First-principles data

Task: estimate the rev-vdW-DF2 result for Ti in place of one Si atom in the top plane of the Si-terminated PtSi(011) surface (axes b < a < c) (remark: magnetic, but relaxed without spin).
Answer: height of the titanium atom over the uppermost atoms of the pristine surface 0.14 Å, Ti displacement from the ideal lattice site 0.18 Å, d<sub>min</sub>(Ti–Pt) 2.56 Å, d<sub>min</sub>(Ti–Si) 2.79 Å, Bader net atomic charge Q(Ti) 1.30 e and maximum host-atom displacement Δr<sub>max</sub> 0.06 Å